DFT results

intermetallic Ti2Pd2In(1 0 0) slab (P4/mbm), film thickness 14.7 Å by DFT-r2SCAN → work function φ 3.89 eV
Sc3Co2Pd (P4/mmm) by DFT-r2SCAN → D(E) averaged from about 0.4 eV below to about 0.4 eV above EF 0.383 states/eV per atom, spin polarization near the Fermi level 40.29 %, largest atomic spin magnetic moment 1.251 μB
Al5GaP5As (P1) by QSGW → calculated band gap 2.30 eV
ordered Cd0.25Hg0.75Te(11-20) slab (R3m), film thickness 9.2 Å by DFT-HSE06 (remark: doubtful: the cells may differ in a second way, such as a distortion that only some of them made, so their differences needn't come from the stated change) → EA 3.96 eV